Relaxed structures from a DFT study of these cases:
- HfI4 adsorbed on a full inhibitor layer of butylphosphonic acid (bound by BuPO3H2 → PC4H10O3* + ½ H2; 5.4 per nm²) on bare Cu(111)
- the reaction HfI4 → HfI3* + I* at a full inhibitor layer of butylphosphonic acid (bound by BuPO3H2 → PC4H10O3* + ½ H2; 5.4 per nm²) on bare Cu(111)
- the reaction [C4H9O3P]H* + HfI4 → [C4H9O3P]HfI3* + HI at a full inhibitor layer of butylphosphonic acid (bound by BuPO3H2 → PC4H10O3* + ½ H2; 5.4 per nm²) on bare Cu(111)
- HfI4 adsorbed on a full inhibitor layer of butylphosphonic acid (bound by BuPO3H2 → PC4H10O3* + ½ H2; 5.4 per nm²), less one molecule per cell, on bare Cu(111)
- the reaction [C4H10O3P]* + HfI4 → I* + [C4H10O3P]HfI3* at a full inhibitor layer of butylphosphonic acid (bound by BuPO3H2 → PC4H10O3* + ½ H2; 5.4 per nm²), less one molecule per cell, on bare Cu(111)
- the reaction HfI4 → HfI3* + I* at a full inhibitor layer of butylphosphonic acid (bound by BuPO3H2 → PC4H10O3* + ½ H2; 5.4 per nm²), less one molecule per cell, on bare Cu(111)

They can include metastable forms and reference structures, such as a clean host or a free molecule. Learned potentials proposed many of the starting structures, and made any amorphous part.

A slab (C32Cu108H80HfI4O24P8), relaxed in r2SCAN+rVV10 with the first 54 atoms held:
257
Lattice="13.0813 0 0 -6.5407 11.3288 0 0 0 32.5" pbc="T T F"
Cu 2.907 0 6
Cu 7.267 0 6
Cu 11.628 0 6
Cu 0.727 1.259 6
Cu 5.087 1.259 6
Cu 9.448 1.259 6
Cu -1.454 2.518 6
Cu 2.907 2.518 6
Cu 7.267 2.518 6
Cu 0.727 3.776 6
Cu 5.087 3.776 6
Cu 9.448 3.776 6
Cu -1.454 5.035 6
Cu 2.907 5.035 6
Cu 7.267 5.035 6
Cu -3.634 6.294 6
Cu 0.727 6.294 6
Cu 5.087 6.294 6
Cu -1.454 7.553 6
Cu 2.907 7.553 6
Cu 7.267 7.553 6
Cu -3.634 8.811 6
Cu 0.727 8.811 6
Cu 5.087 8.811 6
Cu -5.814 10.07 6
Cu -1.453 10.07 6
Cu 2.907 10.07 6
Cu 1.454 0 8.056
Cu 5.814 0 8.056
Cu 10.174 0 8.056
Cu -0.727 1.259 8.056
Cu 3.634 1.259 8.056
Cu 7.994 1.259 8.056
Cu 1.454 2.518 8.056
Cu 5.814 2.518 8.056
Cu 10.174 2.518 8.056
Cu -0.727 3.776 8.056
Cu 3.634 3.776 8.056
Cu 7.994 3.776 8.056
Cu -2.907 5.035 8.056
Cu 1.454 5.035 8.056
Cu 5.814 5.035 8.056
Cu -0.727 6.294 8.056
Cu 3.634 6.294 8.056
Cu 7.994 6.294 8.056
Cu -2.907 7.553 8.056
Cu 1.454 7.553 8.056
Cu 5.814 7.553 8.056
Cu -5.087 8.811 8.056
Cu -0.727 8.811 8.056
Cu 3.634 8.811 8.056
Cu -2.907 10.07 8.056
Cu 1.454 10.07 8.056
Cu 5.814 10.07 8.056
Cu 2.166 1.242 10.109
Cu 6.552 1.25 10.143
Cu 10.892 1.238 10.069
Cu -0.009 2.477 10.109
Cu 4.37 2.471 10.144
Cu 8.693 2.499 10.082
Cu 2.197 3.738 10.107
Cu -2.17 3.777 10.073
Cu 6.541 3.775 10.121
Cu -0.004 4.998 10.069
Cu 4.352 5.021 10.141
Cu 8.694 5.047 10.056
Cu -2.162 6.277 10.148
Cu 2.182 6.26 10.096
Cu 6.512 6.297 10.141
Cu 4.329 7.519 10.116
Cu 8.705 7.548 10.104
Cu -0.026 7.551 10.114
Cu 2.165 8.79 10.096
Cu 6.508 8.791 10.097
Cu -4.367 10.045 10.086
Cu 0 10.08 10.098
Cu 4.311 10.068 10.105
Cu -2.166 11.309 10.1
Cu 2.142 11.325 10.097
Cu 6.542 11.29 10.09
Cu -2.154 8.79 10.165
Cu 9.446 3.813 11.991
Cu 0.687 6.251 12.022
Cu 9.444 1.268 12.062
Cu 11.584 2.522 12.071
Cu 0.728 3.719 12.083
Cu 5.087 3.742 12.126
Cu 2.874 4.981 12.15
Cu 7.267 5.088 12.129
Cu -3.629 6.291 12.093
Cu 2.829 7.512 12.139
Cu 0.653 8.74 12.089
Cu -3.593 8.783 12.123
Cu 4.992 8.809 12.067
Cu 7.276 10.024 12.108
Cu 2.851 10.128 12.121
Cu -3.645 11.278 12.08
Cu 5.064 11.275 12.08
Cu 0.721 1.21 12.155
Cu 5.149 1.215 12.18
Cu 2.922 2.405 12.169
Cu 7.293 2.551 12.16
Cu -1.445 4.988 12.19
Cu 5.07 6.29 12.218
Cu 7.27 7.578 12.163
Cu -1.464 10.041 12.156
Cu -1.471 7.5 12.368
O 1.403 9.957 13.467
O -0.765 11.266 13.696
O 12.731 0.4 13.825
O 7.239 8.834 13.949
O 10.855 2.078 13.984
O 2.398 4.678 14.06
O -0.6 4.756 14.097
O 7.627 5.327 14.053
O 7.418 2.8 14.168
O 2.704 7.576 14.155
O 3.006 2.243 14.258
O 5.016 6.482 14.376
O -1.447 7.118 14.4
O 4.748 8.986 14.414
H 5.761 8.96 14.395
P 0.491 10.746 14.425
O -3.581 9.829 14.504
Cu 3.183 0.385 14.552
H 10.009 3.179 14.613
P 12.004 1.383 14.744
H 7.671 1.519 14.707
H 4.876 4.972 14.667
H -0.223 3.378 14.795
O 4.721 3.972 14.752
P 7.956 4.075 14.837
P 4.073 7.595 14.81
P 3.173 3.647 14.854
H 1.42 6.72 14.881
O 7.877 0.566 15.042
O 9.511 3.954 15.031
P -0.693 5.973 15.049
P -4.823 9.149 15.067
H -3.782 7.05 15.24
O -0.089 2.488 15.264
O 0.741 6.416 15.539
H 0.306 8.659 15.49
H 10.408 0.066 15.799
C 0.062 9.676 15.794
C -4.379 7.658 15.926
H -1.02 9.721 15.943
H 7.757 7.131 16.084
O -5.63 10.056 16.064
C 11.323 0.548 16.164
H 6.34 4.697 16.431
H -1.268 4.261 16.518
C 7.338 4.263 16.5
H -2.481 5.498 16.527
H 5.474 11.089 16.469
C 2.66 3.717 16.586
H 1.885 4.487 16.632
C -1.404 5.344 16.591
C 3.821 7.636 16.586
H 2.185 2.759 16.803
H 3.115 6.829 16.816
H 3.278 8.569 16.777
H 1.882 10.144 16.851
H 6.535 2.323 16.992
H 10.467 2.375 16.967
H 7.986 5.016 16.956
H -5.486 10.008 17.048
H -2.576 7.9 17.081
C 0.812 10.052 17.071
C -3.655 7.944 17.25
H 5.764 8.345 17.246
I 3.92 0.393 17.259
C 11.027 1.501 17.319
H 8.257 2.459 17.276
H 4.651 3.365 17.303
H 5.578 6.6 17.295
C 7.31 3.004 17.359
H 4.142 5.038 17.419
H 0.487 11.042 17.406
C 5.056 7.544 17.483
C 3.807 4.005 17.56
H -3.842 8.963 17.594
H 11.975 1.879 17.714
H 0.911 8.048 17.828
C -0.854 5.803 17.941
H 0.237 5.841 17.909
H 9.257 0.533 18.057
H 9.379 5.991 18.171
H -1.186 6.817 18.172
C 0.621 9.041 18.188
H 7.906 6.916 18.347
C 10.247 0.814 18.428
H 1.959 1.129 18.397
C 8.996 6.997 18.362
H -0.444 8.983 18.445
O 7.299 9.982 18.704
H 4.207 11.198 18.674
C 7.046 3.365 18.818
H -0.835 3.866 18.857
H 6.226 4.088 18.855
O 1.195 1.168 19.046
C 3.467 3.776 19.031
H 1.316 3.999 19.003
H -2.368 4.683 18.997
C 4.654 7.634 18.956
C -1.287 4.845 19.051
H 3.769 7.008 19.116
H 3.414 2.699 19.213
H 7.918 3.897 19.22
H 4.338 8.661 19.163
H 2.487 9.547 19.151
H 2.181 5.506 19.316
H 5.744 1.731 19.369
H 9.533 2.589 19.433
C 1.438 9.409 19.417
C 2.185 4.428 19.504
H 7.453 1.377 19.577
H 4.303 4.139 19.638
C 10.109 1.692 19.662
C 6.7 2.16 19.679
C -3.64 7.475 19.733
H -2.575 7.713 19.739
P -5.558 11.074 19.678
H 6.081 6.213 19.769
C 5.741 7.238 19.942
H 6.603 7.899 19.856
H 1.085 10.345 19.857
H 11.085 2.028 20.019
H -4.175 8.386 19.997
H 1.391 8.635 20.187
H 11.817 0.002 20.374
H 9.603 1.172 20.478
C -0.916 5.313 20.453
H 0.149 5.532 20.531
H -3.826 6.727 20.508
H 2.048 4.277 20.577
O -4.268 10.818 20.587
H 6.632 2.425 20.736
H -1.458 6.217 20.727
C 6.232 11.275 20.895
H 5.37 7.291 20.969
H -0.128 2.071 21.243
H -1.155 4.549 21.197
H 6.223 10.338 21.464
C -0.112 1.142 21.823
I -1.053 9.453 22.073
Hf -3.265 10.932 22.205
H 0.887 1.108 22.279
H 10.944 1.308 22.519
I 3.893 2.158 22.72
C 11.945 1.2 22.948
H -0.853 3.303 23.399
H 11.951 0.246 23.485
C -0.851 2.34 23.915
I -4.782 9.904 24.167
H 0.13 2.217 24.379
H 11.486 2.386 24.711

A slab (C32Cu108H80HfI4O24P8), relaxed in r2SCAN+rVV10 with the first 54 atoms held:
257
Lattice="13.0813 0 0 -6.5407 11.3288 0 0 0 32.5" pbc="T T F"
Cu 2.907 0 6
Cu 7.267 0 6
Cu 11.628 0 6
Cu 0.727 1.259 6
Cu 5.087 1.259 6
Cu 9.448 1.259 6
Cu -1.454 2.518 6
Cu 2.907 2.518 6
Cu 7.267 2.518 6
Cu 0.727 3.776 6
Cu 5.087 3.776 6
Cu 9.448 3.776 6
Cu -1.454 5.035 6
Cu 2.907 5.035 6
Cu 7.267 5.035 6
Cu -3.634 6.294 6
Cu 0.727 6.294 6
Cu 5.087 6.294 6
Cu -1.454 7.553 6
Cu 2.907 7.553 6
Cu 7.267 7.553 6
Cu -3.634 8.811 6
Cu 0.727 8.811 6
Cu 5.087 8.811 6
Cu -5.814 10.07 6
Cu -1.453 10.07 6
Cu 2.907 10.07 6
Cu 1.454 0 8.056
Cu 5.814 0 8.056
Cu 10.174 0 8.056
Cu -0.727 1.259 8.056
Cu 3.634 1.259 8.056
Cu 7.994 1.259 8.056
Cu 1.454 2.518 8.056
Cu 5.814 2.518 8.056
Cu 10.174 2.518 8.056
Cu -0.727 3.776 8.056
Cu 3.634 3.776 8.056
Cu 7.994 3.776 8.056
Cu -2.907 5.035 8.056
Cu 1.454 5.035 8.056
Cu 5.814 5.035 8.056
Cu -0.727 6.294 8.056
Cu 3.634 6.294 8.056
Cu 7.994 6.294 8.056
Cu -2.907 7.553 8.056
Cu 1.454 7.553 8.056
Cu 5.814 7.553 8.056
Cu -5.087 8.811 8.056
Cu -0.727 8.811 8.056
Cu 3.634 8.811 8.056
Cu -2.907 10.07 8.056
Cu 1.454 10.07 8.056
Cu 5.814 10.07 8.056
Cu 2.166 1.229 10.12
Cu 6.551 1.246 10.136
Cu 10.882 1.237 10.071
Cu -0.021 2.471 10.098
Cu 4.356 2.51 10.107
Cu 8.689 2.494 10.095
Cu 2.187 3.739 10.105
Cu 10.899 3.775 10.075
Cu -0.011 5.001 10.064
Cu 8.694 5.044 10.063
Cu -2.159 6.285 10.141
Cu 2.18 6.259 10.083
Cu 6.528 6.286 10.14
Cu 4.339 7.519 10.098
Cu -4.356 7.566 10.117
Cu -0.022 7.559 10.117
Cu 2.167 8.791 10.092
Cu 6.509 8.788 10.09
Cu -4.36 10.044 10.099
Cu 0.007 10.079 10.111
Cu 4.307 10.064 10.105
Cu -2.166 11.297 10.091
Cu 2.145 11.326 10.114
Cu 6.539 11.287 10.082
Cu 6.535 3.769 10.151
Cu 4.35 5.021 10.151
Cu -2.148 8.799 10.181
Cu 9.43 3.799 12.01
Cu 0.688 6.244 12.019
Cu 0.718 1.213 12.145
Cu 5.082 1.262 12.07
Cu 9.45 1.264 12.097
Cu 11.569 2.511 12.076
Cu 0.705 3.711 12.065
Cu -3.624 6.289 12.086
Cu 2.849 7.489 12.094
Cu 7.276 7.573 12.143
Cu 0.683 8.74 12.102
Cu 4.997 8.809 12.065
Cu 7.27 10.029 12.086
Cu 2.841 10.117 12.137
Cu -3.609 11.284 12.111
Cu 5.051 11.272 12.067
Cu 2.885 2.413 12.17
Cu 7.273 2.501 12.184
Cu 5.068 3.752 12.166
Cu -1.461 4.976 12.167
Cu 2.835 4.971 12.156
Cu 7.285 5.076 12.16
Cu 5.09 6.299 12.182
Cu -3.552 8.787 12.169
Cu -1.381 10.104 12.177
Cu -1.439 7.496 12.344
O 1.444 9.879 13.558
O 12.724 0.425 13.753
O 7.219 8.968 13.933
O 2.774 7.517 14.042
O -0.778 10.89 14.033
O 10.729 1.923 14.055
O -0.855 4.711 14.09
O 7.58 5.191 14.1
O -3.407 9.536 14.084
O 7.432 2.654 14.201
O 2.367 4.612 14.171
Cu 4.337 0.757 14.418
O 3.087 2.195 14.403
O 4.814 4.004 14.363
O 5.094 6.486 14.4
O -1.451 7.169 14.369
O 4.773 8.977 14.373
H 5.794 8.984 14.374
H 4.983 5.023 14.455
P 11.98 1.337 14.739
H 9.947 3.069 14.723
P 0.598 10.536 14.654
H 7.692 1.373 14.763
H -0.403 3.393 14.752
P 3.332 3.641 14.834
P 4.095 7.582 14.759
P 7.91 3.947 14.897
H 1.368 5.692 14.871
P -4.669 9.249 14.873
P -0.81 5.956 15.006
O 9.458 3.85 15.138
O 7.871 0.455 15.204
O -0.182 2.513 15.212
O 0.699 6.229 15.374
H -3.883 7.121 15.51
O -5.096 10.505 15.727
H 0.904 8.501 15.817
H 4.551 10.828 15.898
H 7.542 7.407 16.015
C 8.543 7.853 15.991
C 0.425 9.449 16.075
C 11.597 0.417 16.211
H -0.645 9.243 16.176
H -4.336 10.919 16.214
H 6.121 4.127 16.411
C 7.206 4.107 16.535
H -2.614 5.558 16.51
C 3.743 7.675 16.513
H 12.569 0.125 16.622
C 3.36 3.892 16.599
H -1.332 4.391 16.634
C -1.532 5.468 16.584
H 3.152 8.592 16.62
H 3.709 4.925 16.723
H 3.051 6.86 16.75
H 1.215 4.079 16.824
H 9.729 1.218 16.902
H 7.505 5.097 16.892
H 7.514 2.034 17.038
H 4.15 3.242 16.988
C 10.77 1.189 17.234
H 5.592 8.543 17.208
I 4.166 0.348 17.326
H 11.111 2.229 17.3
H 2.057 10.22 17.287
H 1.889 2.579 17.425
C 2.063 3.656 17.367
H 5.521 6.793 17.377
C -4.073 8.221 17.398
H -3.016 8.501 17.382
C 0.979 10.037 17.38
C 7.627 3.012 17.516
C 4.926 7.71 17.474
H 0.528 11.017 17.558
H 8.691 3.134 17.742
H 0.106 6.273 17.723
H -4.608 9.112 17.743
C -0.972 6.14 17.833
H -1.393 7.142 17.944
H 9.27 6.192 18.087
H 7.694 6.875 18.401
C 8.763 7.109 18.405
H 1.165 8.161 18.427
H 4.102 10.809 18.527
C 10.865 0.55 18.613
H 5.763 2.864 18.567
H -0.383 8.962 18.628
C 0.697 9.142 18.577
H 1.993 5.356 18.676
C 6.818 3.019 18.807
C 2.12 4.27 18.767
H 2.304 0.667 18.929
H -0.844 4.313 18.949
C 4.446 7.887 18.913
H 3.71 8.697 18.929
H 11.904 0.62 18.958
H 4.256 4.495 19.103
H 6.625 5.163 19.113
C -1.231 5.329 19.1
H 3.903 6.987 19.226
H 8.885 1.08 19.284
H 1.258 3.911 19.336
H -2.309 5.218 19.265
H 7.103 2.15 19.406
O 1.497 0.767 19.501
C 3.396 3.988 19.547
C 9.918 1.189 19.614
H 3.624 2.921 19.585
C 6.988 4.278 19.641
H 6.145 9.061 19.57
H 10.12 2.259 19.726
C -3.88 7.5 19.805
H -2.832 7.807 19.814
H 8.041 4.45 19.885
C 5.559 8.198 19.903
C 1.159 9.749 19.892
H 2.234 9.943 19.889
H 6.247 7.36 20.02
H 0.654 10.7 20.079
H 0.499 6.037 20.201
H -4.458 8.346 20.181
C -0.583 5.962 20.323
H 9.091 6.678 20.516
H -0.962 6.971 20.49
H 9.992 0.726 20.599
H 6.433 4.206 20.578
H 3.308 4.336 20.578
H 0.938 9.091 20.734
H -0.804 2.45 20.781
H 5.153 8.427 20.891
P 1.694 0.573 21.039
H 12.482 0.035 21.248
H -0.779 5.387 21.227
O -4.193 10.549 21.407
O 2.699 1.552 21.673
H 10.345 3.823 21.713
C 0.074 0.73 21.757
C -0.499 2.151 21.79
H 0.275 2.856 22.109
I 6.099 1.491 22.348
H 10.679 1.44 22.501
Hf 3.817 0.046 22.673
C 11.394 2.231 22.747
C 10.691 3.579 22.721
H 0.202 0.358 22.781
I -1.644 8.874 22.875
H -1.726 4.38 23.05
H 9.821 3.58 23.379
H 11.747 2.015 23.761
I 2.765 0.453 25.111

A slab (C32Cu108H80O24P8), relaxed in r2SCAN+rVV10 with the first 54 atoms held:
252
Lattice="13.0813 0 0 -6.5407 11.3288 0 0 0 27.5" pbc="T T F"
Cu 2.907 0 6
Cu 7.267 0 6
Cu 11.628 0 6
Cu 0.727 1.259 6
Cu 5.087 1.259 6
Cu 9.448 1.259 6
Cu -1.454 2.518 6
Cu 2.907 2.518 6
Cu 7.267 2.518 6
Cu 0.727 3.776 6
Cu 5.087 3.776 6
Cu 9.448 3.776 6
Cu -1.454 5.035 6
Cu 2.907 5.035 6
Cu 7.267 5.035 6
Cu -3.634 6.294 6
Cu 0.727 6.294 6
Cu 5.087 6.294 6
Cu -1.454 7.553 6
Cu 2.907 7.553 6
Cu 7.267 7.553 6
Cu -3.634 8.811 6
Cu 0.727 8.811 6
Cu 5.087 8.811 6
Cu -5.814 10.07 6
Cu -1.453 10.07 6
Cu 2.907 10.07 6
Cu 1.454 0 8.055
Cu 5.814 0 8.055
Cu 10.174 0 8.055
Cu -0.727 1.259 8.055
Cu 3.634 1.259 8.055
Cu 7.994 1.259 8.055
Cu 1.454 2.518 8.055
Cu 5.814 2.518 8.055
Cu 10.174 2.518 8.055
Cu -0.727 3.776 8.055
Cu 3.634 3.776 8.055
Cu 7.994 3.776 8.055
Cu -2.907 5.035 8.055
Cu 1.454 5.035 8.055
Cu 5.814 5.035 8.055
Cu -0.727 6.294 8.055
Cu 3.634 6.294 8.055
Cu 7.994 6.294 8.055
Cu -2.907 7.553 8.055
Cu 1.454 7.553 8.055
Cu 5.814 7.553 8.055
Cu -5.087 8.811 8.055
Cu -0.727 8.811 8.055
Cu 3.634 8.811 8.055
Cu -2.907 10.07 8.055
Cu 1.454 10.07 8.055
Cu 5.814 10.07 8.055
Cu 2.167 1.219 10.133
Cu 6.56 1.246 10.122
Cu 10.881 1.242 10.066
Cu -0.016 2.477 10.099
Cu 4.352 2.519 10.088
Cu 8.692 2.495 10.092
Cu 2.183 3.746 10.113
Cu -2.177 3.778 10.075
Cu 6.536 3.769 10.147
Cu -0.011 5.001 10.074
Cu 8.697 5.047 10.056
Cu 2.181 6.255 10.089
Cu 6.529 6.293 10.139
Cu 4.339 7.52 10.098
Cu -4.359 7.563 10.12
Cu -0.019 7.554 10.12
Cu 2.164 8.789 10.098
Cu 6.502 8.785 10.09
Cu -4.365 10.044 10.094
Cu 0.009 10.079 10.11
Cu 4.3 10.059 10.106
Cu -2.181 11.293 10.09
Cu 2.149 11.325 10.123
Cu 6.534 11.292 10.079
Cu 4.348 5.023 10.154
Cu -2.157 6.28 10.151
Cu -2.147 8.793 10.171
Cu 5.088 1.277 12.016
Cu 9.437 3.807 11.996
Cu 0.696 6.235 12.029
Cu 9.446 1.264 12.099
Cu 11.575 2.52 12.067
Cu 0.708 3.716 12.089
Cu 7.289 5.078 12.14
Cu -3.617 6.288 12.095
Cu 2.848 7.48 12.095
Cu 0.676 8.73 12.11
Cu 4.977 8.809 12.074
Cu 7.234 10.04 12.062
Cu -1.378 10.099 12.149
Cu 5.029 11.269 12.054
Cu 0.701 1.228 12.154
Cu 2.885 2.416 12.16
Cu 7.281 2.513 12.186
Cu 5.072 3.745 12.161
Cu -1.449 4.971 12.205
Cu 2.842 4.957 12.193
Cu 5.096 6.292 12.174
Cu 7.285 7.582 12.164
Cu -3.546 8.78 12.154
Cu 2.802 10.112 12.159
Cu -3.642 11.278 12.153
Cu -1.438 7.481 12.351
O 1.391 9.813 13.632
O 12.658 0.448 13.75
O 7.269 8.948 13.851
O -3.532 9.956 13.911
O 10.683 1.98 13.983
O 2.834 7.511 14.031
O -0.823 10.911 14.019
O 7.665 5.253 14.062
O 7.522 2.722 14.218
O -0.743 4.627 14.161
O 2.488 4.62 14.247
Cu 4.276 0.761 14.254
O 4.924 3.974 14.342
O 4.865 8.932 14.312
H 5.908 8.94 14.301
H 5.081 5.001 14.423
O 5.141 6.449 14.385
O -1.379 7.091 14.366
O 3.144 2.195 14.588
P 11.823 1.265 14.739
H 7.707 1.425 14.741
H 10.01 3.165 14.69
P 4.163 7.567 14.737
P 0.544 10.566 14.656
P -4.687 9.47 14.833
P 3.463 3.652 14.897
P 7.999 4.03 14.886
H 1.458 5.704 14.918
H -0.432 3.254 14.958
P -0.723 5.899 15.041
O 9.544 3.938 15.141
H -3.562 7.396 15.113
O 7.858 0.483 15.152
O -0.382 2.369 15.449
O 0.772 6.228 15.411
H 4.021 10.811 15.495
C -4.183 8.02 15.761
O -5.2 10.533 15.758
H 7.969 7.464 15.932
H -0.47 8.837 15.887
C 11.195 0.207 16.015
C 0.246 9.623 16.148
H 6.233 4.34 16.418
H 1.179 9.12 16.423
H 5.516 10.983 16.401
C 7.314 4.253 16.527
C 3.798 7.686 16.489
C -1.471 5.491 16.64
H -2.517 5.803 16.619
H 3.244 8.627 16.58
H 9.494 1.294 16.746
C 3.576 3.941 16.656
H -1.493 4.397 16.676
H 3.065 6.9 16.704
H 1.422 3.995 16.82
H 3.901 4.98 16.786
H 7.678 5.233 16.854
H 4.384 3.303 17.029
H -2.451 8.052 17.049
H -1.229 10.959 17.016
C 10.429 0.897 17.138
H 7.501 2.18 17.09
C -3.496 8.362 17.094
H -5.567 10.388 17.155
H 5.58 6.794 17.343
H 5.589 8.551 17.324
H -3.486 9.443 17.264
C -0.259 10.521 17.286
H 6.975 0.03 17.413
H 0.295 1.808 17.355
C 2.28 3.636 17.398
H 11.006 1.734 17.535
H 2.213 2.553 17.47
C 7.69 3.164 17.532
C 4.948 7.678 17.491
H 8.765 3.219 17.726
H 0.316 5.789 17.8
C -0.748 6.015 17.878
H -0.814 7.105 17.929
H 2.892 10.484 17.909
O -5.906 10.415 18.137
H 8.968 6.61 18.189
H 7.814 7.93 18.206
O 0.154 1.578 18.288
C -4.2 7.7 18.276
C 3.609 11.236 18.264
H -1.12 8.99 18.519
H 4.536 10.697 18.491
H 5.856 3.11 18.648
C -0.395 9.8 18.62
H 2.153 5.326 18.726
O 2.538 0.689 18.77
C 6.92 3.27 18.843
C 2.217 4.233 18.8
P 1.091 0.403 18.856
C 4.405 7.71 18.922
H 0.564 9.329 18.876
H 6.755 5.431 18.971
H 3.623 8.475 18.976
H -1.171 4.316 19.119
H 3.908 6.757 19.135
C -1.301 5.405 19.163
H -2.38 5.582 19.217
H 8.677 1.085 19.327
H 1.28 3.899 19.252
H 4.308 4.337 19.374
C 9.618 0.57 19.524
H 7.222 2.451 19.501
H -1.805 11.199 19.485
C 7.123 4.592 19.565
C -3.685 8.164 19.629
H 3.534 2.775 19.706
C 3.383 3.857 19.701
H -3.744 9.253 19.702
C -0.848 10.734 19.735
H 8.183 4.772 19.765
H -2.642 7.88 19.782
H 5.979 8.935 19.756
H 6.424 0.2 19.9
H 10.33 1.312 19.899
H 6.216 7.214 20.023
C 5.461 8.001 19.979
H 2.896 11.171 20.318
H 0.437 5.711 20.432
C -0.627 5.956 20.414
H -4.268 7.731 20.446
H 12.464 0.009 20.464
C 0.445 0.266 20.522
H 6.593 4.608 20.52
H -0.711 7.045 20.46
H 3.2 4.186 20.727
H -0.97 10.194 20.677
H 0.15 2.378 20.831
H 5.011 8.082 20.97
H -5.582 10.75 20.991
C 0.656 1.544 21.332
H 1.722 1.794 21.343
H -1.078 5.55 21.321
H 12.156 1.169 22.738
C 0.138 1.432 22.76
H -0.174 3.554 23.06
H 0.648 0.604 23.265
C 0.339 2.72 23.545
H 1.4 2.977 23.605
H -0.043 2.638 24.564
